MoCl5 adsorbed on a full inhibitor layer of 1,2-ethanedithiol (bound by ethanedithiol → C2H4* + 2 S* + H2; 2.0 per nm²), less one molecule per cell, on W (110), bare (A = 1.48 nm², P = 10 Pa) was studied in transition-state theory on rev-vdW-DF2//r2SCAN+rVV10 (remark: not checked against measurements; the inhibitors move aside, over an unknown barrier; with estimated vibrations), where its log10(equilibrium coverage) of the molecularly adsorbed species at 400 °C, as a fraction of sites and with reactions neglected equals 0.0. Within LAK on r2SCAN geometries, an In atom (neighbours O at 2.06, 2.09, 2.22, 2.36 and 2.42 Å; nearest metal Zn at 2.93 Å; 2.07 Å from the defect) with the most spin in its sphere at an O vacancy (charge +1; the missing O was bonded to 2 In, 1 Ga and 1 Zn; nearest metals In at 2.1 Å, Zn at 2.2 Å, In at 2.4 Å, Ga at 3.0 Å and Zn at 3.1 Å) in amorphous In-Ga-Zn oxide (In:Ga:Zn = 1:3:2) (remark: not checked against measurements; a learned potential made the glass; the isotropic part lacks core polarization; this form is never the stable one in HSE06) is found to have an isotropic hyperfine interaction with the indium-115 nucleus of 2327 MHz, a weakest principal hyperfine coupling to the indium-115 nucleus of 2267 MHz, a ¹¹⁵In A-tensor principal value (middle by absolute value) of 2271 MHz and a largest-magnitude eigenvalue of the In-115 hyperfine matrix of 2442 MHz. Within DFT (PBEsol), the band of the umbrella of CH3 bonded to N (2 modes per cell) at the reacting site after the step O-H* + O-Hf(NEtMe)3* → (O)2Hf(NEtMe)2* + HNEtMe (earlier: Hf(NEtMe)4 binds at O-H and loses NEtMe as HNEtMe) on amorphous SiO2 with 4.1 OH per nm² (1.5 nm² cell) (remark: such values missed their lab check in r2SCAN+rVV10; one small patch, and a learned potential made the glass; the product may have lower forms) is found to have an intensity-weighted mean harmonic frequency of 1382 cm-1. the perovskite compound SrTiO3 ((110) film at +2% biaxial strain, space group Cc, pseudocubic axes a ≤ b, single domain at 0 K and fixed strain) was studied in DFT (PBEsol) (remark: the same calculation in r2SCAN+rVV10 missed its lab check; the cell is polar, so this may be a frozen ferroelectric's response; omits the quantum motion that keeps real SrTiO3 non-polar), where its static relative permittivity εr (lowest principal value) equals 65.3, its middle principal value of the diagonalised static permittivity tensor equals 98.9 and its largest principal zero-frequency dielectric constant equals 130. Within RPBE, Ta at the Mo(110)/β-Si3N4(0001) coincidence interface (1 solute per 1.05 nm², 15:2 surface unit cell match, twist angle 19.5°, Si3N4 strain 3.6% and 1.5%) (remark: not checked against measurements; an idealized interface, with no sites tried inside the Si3N4) is found to have an energy change on moving the solute from a substitutional site in bulk Mo to the most stable segregation site of -0.34 eV. The reaction Si-H* + SiH3Cl → Si-SiH2Cl* + H2 on (110) face of silicon in which every outermost atom carries one hydrogen atom (1.25 nm² of surface per supercell) was studied in optB88-vdW//r2SCAN+rVV10 (remark: r2SCAN+rVV10 missed its lab check on barriers), where its activation barrier from the adsorbed state equals 2.24 eV and its ETS relative to the separated reactants equals 1.94 eV. gaseous SnH3Me⁻ (doublet, anion of: trihydrido(methyl)tin) was studied in ωB97X-D3(BJ) (remark: the ion is at best metastable), where its q_Hirshfeld(Sn) equals -0.11 e, its lowest Hirshfeld charge q(H) of any H atom bonded only to the central Sn equals -0.21 e, its most positive charge from Hirshfeld population analysis for a terminal hydrogen attached to the tin centre equals -0.17 e, its Hirshfeld partial charge on the methyl (Me) ligand equals -0.30 e, its Hirshfeld atomic spin population of tin equals 0.55 and its lowest Hirshfeld spin population among terminal H ligands on the Sn center equals 0.01. Mo(N(CH3)2)4 adsorbed on Mo(110) precovered with 4.6 H per nm² (1.75 nm² cell) was studied in r2SCAN+rVV10//rev-vdW-DF2 (remark: the same calculation in rev-vdW-DF2 missed its lab check on clean surfaces), where its energy of adsorption (negative = exothermic) equals -4.21 eV. Within DFT (PBEsol), the band of the O-H stretch of OH bonded to Hf (one mode per cell) at the reacting site after the step O-HfCl3* + H2O → O-HfCl2(OH)* + HCl (earlier: HfCl4 binds at O-H and loses Cl as HCl) on α-Al2O3(0001) (hydroxylated, bridging OH: 15.3 nm⁻²) (computational cell 1.4 nm² in area) (remark: such values missed their lab check in r2SCAN+rVV10; the product may have lower forms) is found to have a band position (harmonic approximation) of 3753 cm-1. Within LAK + Landauer transport, the fcc Cu(111)/TiN(111)/fcc Cu(111) junction with 7 atomic layers of Ti-terminated rock-salt TiN (stack listed bottom to top, 13:9:13 surface unit cells, maximum strain 1%, twist between close-packed rows of successive crystals 14° then 14°, leads aligned) (remark: the same calculation in r2SCAN missed its lab check on sharp joins of pure metals; an idealized interface) is found to have a RA of 4.08 fΩ m², a 1 − T̄ (T̄ = mean electron transmission probability) of 81.9 % and an area-normalised Landauer conductance, G/A of 0.2011 ×10¹⁵ S/m². the gas-phase reaction CoCp(C2H4)2 + H2 → CoH(C2H4)2 + CpH was studied in PBE0-D3(BJ), where its absolute wavenumber of the transition state's imaginary normal mode equals 996 cm-1, its d‡(H···H), breaking bond equals 1.129 Å, its dTS(Co-C), breaking bond equals 2.266 Å, its RTS(C-H) for bond formation equals 1.418 Å and its RTS(Co-H) for bond formation equals 1.538 Å. wurtzite Al0.75Sc0.25N:Si with 12.5% cation-site substitution and 4.17% of cation sites vacant for charge compensation (stress-free, single Al28Sc12Si6N48 special quasirandom structure, collective polarization reversal through the hexagonal-BN-like intermediate) was studied in r2SCAN meta-GGA (remark: the same calculation in r2SCAN+rVV10 missed its lab check; real films switch at far lower fields), where its intrinsic coercive field from the maximum slope of the switching path, forward equals 21.9 MV/cm and its intrinsic Ec from the steepest slope of the path (backward) equals 22.5 MV/cm. the gas-phase dissociation MoCl2(CO)2 → MoCl(CO)2 + Cl was studied in B2GP-PLYP-D3(BJ)//ωB97X-D3(BJ) (remark: not checked against measurements; a ground state's spin is unsure), where its bond strength (BDE, 0 K) equals 4.07 eV. Si–Br bond rupture in liquid water by H2O attack on SiH(SiH3)2–Br (a model cluster for halogen-etched Si) (extra explicit H2O: 3, medium: pure water, mechanism: associative) was studied in PBE0-D3(BJ)/SMD//B3LYP-D4 (remark: this method missed its lab check; no saddle was found, so a constrained structure stands in for it), where its Gibbs free energy change at 25 °C from the separated reactants to transition state 1 (Si-O bond-forming step) equals 23.3 kJ/mol. Within r2SCAN on HSE06 geometries, C on O's site in HfZrO4 (Pc) (polar orthorhombic phase, Hf and Zr in alternate (001) planes, charge -1, spin 1/2, on the O site with 2 Hf and 2 Zr at a mean 2.19 Å, about C1 symmetry, nucleus: C with 2 Hf at 2.14 to 2.23 Å and 2 Zr at 2.19 to 2.21 Å, part of the defect and with the most spin) (remark: this charge is never the stable one) is found to have a spin-up minus spin-down electron count in the atom's Voronoi cell of 0.657 electrons. Within transition-state theory on rev-vdW-DF2//r2SCAN+rVV10, the reaction BuSH → SBu* + H* (by S-H scission; BuSH = butanethiol) on Ir (111), bare (A = 1.02 nm², P = 10 Pa) (remark: this method missed its lab check on sticking probabilities) is found to have an Arrhenius activation energy of the reaction from the adsorbed state at 250 °C of 0.12 eV, a base-10 logarithm of the unimolecular rate constant from the adsorbed state in s⁻¹ at 250 °C of 11.8, a log10 of the rate constant of the reverse reaction in s⁻¹ at 250 °C of 4.2 and a log10 of the reactive sticking coefficient at 250 °C of 0.0. Within r2SCAN+rVV10, wurtzite Al0.75Sc0.25N:Ge with 12.5% cation-site substitution and 4.17% of cation sites vacant for charge compensation (single-domain, fully relaxed Al28Sc12Ge6N48 supercell, one special quasi-random structure) (remark: not checked against measurements) is found to have a piezoelectric constant e33 of 2.14 C/m2, a piezoelectric constant e31 of -0.48 C/m2, a piezoelectric constant e15 of -0.27 C/m2 and a thin-film piezoelectric stress constant e31,f (clamped) of -1.44 C/m2. Within DD-PBE0, substitutional F at the O site in a-InGaZnO with In:Ga:Zn = 1:2:1 (O site, d(O–Zn) = 1.93, 1.94, 2.01 Å and d(O–Ga) = 2.02 Å in the defect-free cell) (remark: a learned potential made the glass; not checked against measurements; one site in one model) is found to have a (+1/−1) CTL below the CBM of -0.32 eV. Within CCSD(T)//PBE0-D3(BJ), the gas-phase reaction AsH2(iBu) → AsH2 + iBu is found to have a DH_298 (bond dissociation enthalpy) of 256.8 kJ/mol. Within r2SCAN meta-GGA, interstitial H next to interstitial O in zinc-blende SiGe (F-43m) (an ordered alloy, charge -1, Cs symmetry, atom: the defect's H, with 1 Si as neighbours) is found to have a highest local vibrational mode (LVM) frequency with only this atom allowed to move of 1498 cm-1, a second-highest vibrational wavenumber from the single-atom partial Hessian (all other atoms frozen) of 908 cm-1 and an Einstein wavenumber along the softest principal axis (all other atoms fixed) of 777 cm-1. Within rev-vdW-DF2//r2SCAN+rVV10, the removal of one surface atom as H2O(g) on surface formed by adsorbing HBr on bare rutile TiO2(110) at an areal density of 3.5 nm⁻² (periodic surface cell, 1.15 nm² in area) (remark: not checked against measurements; an upper bound; sensitive to the slab's thickness) is found to have a removal energy of the most easily removed site found, with surface species providing any ligands of 2.01 eV. the gas-phase dissociative electron attachment e⁻ + SiH2Me2 → SiHMe2 + H⁻ was studied in B2GP-PLYP-D3(BJ)//ωB97X-D3(BJ) (remark: not checked against measurements), where its thermochemical threshold Eth(0 K) equals 3.38 eV. A Ga atom (bonded to 4 O; 3.32 Å from the defect) at an O vacancy (charge +2; the missing O was bonded to 1 In, 2 Ga and 1 Zn; nearest metals In at 2.4 Å, Ga at 2.5 Å, Zn at 2.5 Å, Ga at 2.7 Å and Ga at 3.3 Å) in low-density amorphous InGaZnO4 (5.53 g/cm³) was studied in r2SCAN meta-GGA (remark: not checked against measurements; a learned potential made the glass; without the cell's charged background, about 0.2 eV higher per unit of positive charge; with the core hole its sign may differ), where its Ga 1s binding energy shift in the initial-state approximation, relative to the Ga mean in the pristine film equals -0.33 eV and its ΔEB(Ga 1s, initial state) with respect to the same site in the defect-free cell equals -0.12 eV. Within PBE0-D3(BJ)//ωB97X-D3(BJ), the gas-phase ion-pair formation e⁻ + Ru(allyl)I(CO)3 → RuI(CO)3⁻ + allyl⁺ + e⁻ (remark: not checked against measurements) is found to have a thermochemical threshold Eth(0 K) of 7.80 eV. the gas-phase reaction AlH2(Me-amd) → AlH2(CH3) + CH3NCNCH3 (Me-amd: N,N'-dimethylacetamidinate) was studied in PBE0-D3(BJ) (remark: a bond opens before this saddle, over an unknown barrier), where its modulus of the imaginary harmonic frequency of the transition structure equals 415 cm-1, its d(C–C) at the saddle point for the bond being cleaved equals 2.155 Å, its dTS(Al-N), breaking bond equals 1.887 Å and its r(Al···C) of the newly forming bond in the transition structure equals 2.091 Å. RuP3 (P-1) was studied in rev-vdW-DF2, where its nearest-neighbor P-P distance equals 2.200 Å, its shortest P-Ru interatomic distance equals 2.299 Å and its nearest-neighbor Ru-Ru distance equals 2.814 Å. Within r2SCAN meta-GGA, an additional lanthanum atom in the amorphous Ga2O3 matrix (q = +3 e, Fermi level in mid-gap, arithmetic mean over the global-minimum sites of the cells) (remark: not checked against measurements; a learned potential made the glass) is found to have an incorporation energy with respect to bulk La of -7.41 eV and an E_sol (ref. free La atom) of -11.34 eV. Within B2GP-PLYP-D3(BJ)//ωB97X-D3(BJ), the gas-phase dissociative electron attachment e⁻ + MoCl2(NCMe)2 → MoCl(NCMe)2⁻ (rearranged) + Cl (NCMe: acetonitrile) (remark: not checked against measurements) is found to have a thermochemical threshold Eth(0 K) of 2.57 eV. Within r2SCAN meta-GGA, GaN with 50% cation-site Sc doping in the layered-hexagonal (h-BN-type) phase, layers held planar (in-plane cell vectors of the wurtzite phase's (0001) plane scaled by -1% biaxial strain, one special quasi-random Ga24Sc24N48 cell) (remark: not checked against measurements) is found to have a total energy relative to the wurtzite-structure film of 244.1 meV per formula unit. Within PBE0-D3(BJ), gaseous SiF3CH3 is found to have a total dipole moment of 2.43 D, a highest occupied molecular orbital energy of -10.46 eV, a calculated HOMO-LUMO gap of 10.09 eV, a zero-point energy of 121.4 kJ/mol and a S⦵ at 298 K of 315 J/(mol K). Within HSE06 hybrid DFT, H at an interstitial site in zinc blende gallium monophosphide (F-43m, #216) (charge-state-specific ground-state geometry) (remark: it may have changed its form; not checked against measurements) is found to have a change in defect formation energy at -2% biaxial strain in the (001) plane, most favorable orientation, charge state +1, Fermi level at the VBM of 208 meV. Within DFT (PBEsol), Sb at an interstitial site in diamond-cubic germanium (Fd-3m, #227) (in the most stable geometry along its diffusion pathway) (remark: a rival form or path lies close; the same calculation in r2SCAN missed its lab check) is found to have a ΔV_rel (q = +1, EF = EV) of 33.9 Å3 and a defect relaxation volume in charge state +1 at EF = E_CBM of 41.0 Å3.